DFT results

r2SCAN+rVV10 gives Ge substituting for Ni (site 1 of 3) in MgNi2O4 (C2/m) (1 in 8) a spin polarisation near the Fermi level of 95.31 %, a net spin moment of the cell of 8 μB and a largest spin moment on one atom of 1.607 μB. PBEsol gives the Co3Ag(11-20) surface (P-6m2, No. 187) (5.2-Å-thick slab) (remark: doubtful) a spin polarisation near the Fermi level of -72.71 %. r2SCAN predicts that chromium(III) selenide (P-31c, No. 163) (remark: doubtful: the average over energy may be far from the value at the Fermi level itself, and can even change the other way) has a spin polarisation near the Fermi level of 86.44 %. PBEsol gives the (11-20) surface of Co3Cu (R-3m) (4.9 Å film) (remark: doubtful) a spin polarisation near the Fermi level of -62.56 %. HSE06 gives a hafnium-for-lanthanum substitution (Hf_{La}) in rhombohedral LaNiO3 (1/8 substitution) a spin polarisation near the Fermi level of 100 %, a net spin moment of the cell of 9 μB and a largest spin moment on one atom of 1.527 μB. PBEsol predicts that the Zr3RuFe2(101) surface (P4/mmm, No. 123) (9.0-Å-thick slab) (remark: doubtful) has a spin polarisation near the Fermi level of 6.34 %. r2SCAN gives an iridium-for-aluminum substitution (Ir_{Al}) in copper aluminate spinel (Ir doping level: 6.25%) a spin polarisation near the Fermi level of -90.99 %, a net spin moment of the cell of 8 μB and a largest spin moment on one atom of 0.645 μB. r2SCAN+rVV10 predicts that Fe substituting for Al in γ-TiAl (P4/mmm) (12.5% Fe) has a spin polarisation near the Fermi level of -9.77 %, a net spin moment of the cell of 4.918 μB and a largest spin moment on one atom of 2.433 μB.